Relaxed structures from a DFT study of a free-standing 0.74 nm diameter [2-1-10] nanowire of Re (P63/mmc); 8 atoms per repeat

They can include metastable forms, forms that only their symmetry keeps from distorting, and reference structures, such as a clean host or a free molecule. Many lattices were held, and may come from another functional.

A wire (8 Re atoms), relaxed in PBEsol:
8
Lattice="2.7583 0 0 0 18.1 0 0 -9.05 15.6751" pbc="T F F"
Re 1.562 2.75 5.92
Re 0.182 5.128 5.92
Re 1.567 7.304 6.235
Re 1.562 4.246 7.917
Re 0.183 2.061 8.044
Re 0.182 6.439 8.217
Re 1.567 2.971 10.15
Re 1.559 5.302 10.298

A wire (8 Re atoms), relaxed in PBEsol:
8
Lattice="2.7583 0 0 0 18.1 0 0 -9.05 15.6751" pbc="T F F"
Re 0 5.132 5.932
Re 1.379 2.814 6.035
Re 1.379 7.324 6.107
Re 1.379 4.256 8.029
Re 0 2.011 8.125
Re 0 6.565 8.102
Re 1.379 2.942 10.114
Re 0 5.156 10.255

A wire (8 Re atoms), relaxed in r2SCAN:
8
Lattice="2.7583 0 0 0 18.1 0 0 -9.05 15.6751" pbc="T F F"
Re 1.563 2.74 5.913
Re 0.183 5.136 5.911
Re 1.565 7.316 6.227
Re 1.562 4.245 7.907
Re 0.183 2.056 8.038
Re 0.183 6.447 8.213
Re 1.566 2.975 10.179
Re 1.561 5.287 10.313
